Computed values

With a collision-limit estimate on r2SCAN-D4//PBE0-D3(BJ), we obtain for the gas-phase reaction Zn(SiMe3)2 → Zn(SiMe3) + SiMe3 (remark: not checked against measurements) a log10 of an upper bound on the high-pressure rate constant in s⁻¹ (200 °C) of -7.6, a log10 of an upper bound on the high-pressure rate constant in s⁻¹ (300 °C) of -2.9 and a log10 of an upper bound on the high-pressure rate constant in s⁻¹ (400 °C) of 0.3. Calculations on the reaction O-H* + HBpin → O-B(pin)* + H2 (HBpin = pinacolborane) on methylated amorphous SiO2 (a model of SiOCH), with 2.8 Si-CH3 and 1.4 OH per nm² (1.45 nm² cell) with HSE06-D3(BJ)//r2SCAN+rVV10 (remark: not checked against measurements; one patch of a glass that a learned potential made; the slab may have a lower form) yield a reaction energy (from the separated reactants to the adsorbed products) of -1.33 eV, a reaction energy (from the separated reactants to the separated products) of -1.22 eV and a desorption energy of the gaseous product of 0.10 eV. Calculations on the Mo(NH)Br3(a) + H(a) → Mo(NH)Br2(a) + HBr(a) step on a β-Mo2N(001) slab with both Mo and N in the terminating layer with optB88-vdW//rev-vdW-DF2 (remark: this method puts whole depositions too far uphill; the program warned about an electronic state) yield a reaction energy (each species adsorbed separately) of 2.14 eV. With transition-state theory on rev-vdW-DF2//r2SCAN+rVV10, we obtain for the reaction [C8H20NSi]* + Hf(NMe2)4 → NMe2* + [C8H20NSi]Hf(NMe2)3* (Hf(NMe2)4 = tetrakis(dimethylamido)hafnium) at a full inhibitor layer of butyl(dimethylamino)dimethylsilane (bound by SiMe2(nBu)(NMe2) → SiC8H20N* + ½ H2; 2.0 per nm²), less one molecule per cell, on clean W(110) surface (A = 1.48 nm², P = 10 Pa) (remark: not checked against measurements; an unconfirmed saddle; with estimated vibrations) a log10 of the net rate per site in s⁻¹, ignoring competing reactions (150 °C) of -23.4, a log10 of the net rate per site in s⁻¹, ignoring competing reactions (250 °C) of -20.3 and a log10 of the net rate per site in s⁻¹, ignoring competing reactions (350 °C) of -18.2. With HSE06 on r2SCAN+rVV10 geometries, we obtain for zinc blende ZnO doped with 33.3% Mg on the cation sites (relaxed lattice parameters and positions (zero stress), one Zn32Mg16O48 SQS, no configurational averaging) (remark: not checked against measurements) a highest filled level relative to the wurtzite phase's (aligned at the anions) of 0.03 eV and a lowest empty level relative to the wurtzite phase's (aligned at the anions) of -0.11 eV. Calculations on the gas-phase ion-pair formation e⁻ + AsCl3 → AsCl2⁺ + Cl⁻ + e⁻ with PBE0-D3(BJ)//ωB97X-D3(BJ) (remark: not checked against measurements) yield a thermochemical threshold energy at 0 K of 8.30 eV. Calculations on the bound H–vacancy pair, with the vacancy on the Al site, in nickel monoaluminide (Pm-3m) (H with 2 Ni and 2 Al neighbors, one Ni having left its site to become an antisite on the Al sublattice) with r2SCAN (remark: rough, from a coarse k-mesh) yield a relaxation volume of -4.3 Å³. With PBEsol, we obtain for copper (Fm-3m) (pure shear stress on the (111) plane in the [-1-12] direction) (remark: past the first instability in r2SCAN) a true shear stress (at 14% shear strain) of 7.30 GPa, a true shear stress (at 17.5% shear strain) of 8.85 GPa, a true shear stress (at 21% shear strain) of 9.94 GPa, a true shear stress (at 24.5% shear strain) of 10.5 GPa, a true shear stress (at 28% shear strain) of 10.6 GPa and a true shear stress (at 31.5% shear strain) of 10.3 GPa.